Simulation summary

Zn4Mg7Ca3 (#12) by DFT-r2SCAN (remark: metallic, and in good metals electrons carry most of the heat) -> bulk modulus divided by modulus of rigidity 2.65, longitudinal sound velocity vL 4.59 km s⁻¹, sound velocity vT (shear mode) 2.30 km s⁻¹, average acoustic velocity 2.58 km s⁻¹, characteristic Debye temperature Θ 269 K, lower limit of lattice thermal conductivity 0.63 W m-1 K-1
C11H10N2O2S2 (P-1) by r2SCAN with spin–orbit coupling -> VB spin splitting 0.00 meV, linear spin-splitting coefficient for holes 0.00 eV Å, conduction-band spin splitting 0.00 meV, CB spin-splitting coefficient α 0.00 eV Å
GaAgP2Se6 (#163) by r2SCAN+rVV10 -> EFG tensor eigenvalue Vzz for P -0.21 ×10²¹ V/m², quadrupole asymmetry parameter for phosphorus 0.00, EFG tensor eigenvalue Vzz for Se 42.6 ×10²¹ V/m², quadrupole asymmetry parameter for selenium 0.42
NpPaCoS4 (#2) by r2SCAN shifted to the HSE06 gap -> n(0) 3.82, ε_inf 14.6, n at 589 nm 3.32, long-wavelength birefringence 1.292, birefringence at 589 nm 0.648, direct absorption edge (α = 1 μm⁻¹) 1.15 eV
Sc5BSe4 (I4/m) by DFT-HSE06 -> calculated E_gap 0.0 eV
InNi2Ba (#63) by DFT-r2SCAN -> V/N 24 Å3/atom
TcRaH9 (#194) by r2SCAN shifted to the HSE06 gap -> n(0) 1.92, ε_inf 3.68, n at 589 nm 1.96, long-wavelength birefringence 0.051, birefringence at 589 nm 0.058, Abbe value 31
MnIBr4 (#15) by DFT-HSE06 -> calculated E_gap 0.0 eV
PaHCl2 (#194) by r2SCAN+rVV10 -> volume-normalized absorption cross section of a small nanosphere in water (400–700 nm) 5.1 μm²/μm³, volume-normalized absorption cross section of a small nanosphere in water (700–1350 nm) 16 μm²/μm³
Ag2Li3Ge3 (#224) by DFT-r2SCAN -> shear modulus μ 26.2 GPa, modulus of elasticity in tension 69.4 GPa, Poisson's ratio ν 0.32, density ρ 5.82 g/cm^3, bulk modulus B 64.9 GPa, elastic anisotropy index Aᵁ 0.82
RuMoZr2 (#123), 99Ru Mössbauer spectrum by DFT-r2SCAN -> δ(Ru) relative to metallic Ru -0.07 mm/s, Ru quadrupole coupling constant -0.26 mm/s, EFG tensor eigenvalue Vzz for Ru -3.37 ×10²¹ V/m², quadrupole asymmetry parameter for ruthenium 0.00
InAu2 (#36) by DFT-r2SCAN -> unscreened Drude ħω_p 6.72 eV, minimum Drude plasma frequency over polarization directions 5.88 eV, energy of the lowest-lying plasmon 9.68 eV, plasmonic quality factor −ε1/ε2 at 633 nm 1.1, fraction of incident sunlight absorbed by an opaque specimen 23 %, luminous transmittance of a 10 nm thick film 20 %
Ta2Rh5Pt (Pbam) by DFT-r2SCAN -> volume-normalized absorption cross section of a small nanosphere in water (400–700 nm) 6.1 μm²/μm³, volume-normalized absorption cross section of a small nanosphere in water (700–1350 nm) 3.5 μm²/μm³
stannite SnHgCu2Se4 by DFT-r2SCAN -> R at λ = 450 nm 25 %, R at λ = 550 nm 28 %, R at λ = 633 nm 29 %, R at λ = 650 nm 29 %
PtSr2O4 (#142) by DFT-r2SCAN -> formation enthalpy -2.1 eV/atom
Cr2FeFrO8 (#147) by r2SCAN+U shifted to the HSE06 gap -> n(0) 2.05, ε_inf 4.20, n at 589 nm 2.16, long-wavelength birefringence 0.010, birefringence at 589 nm 0.023, Abbe value 12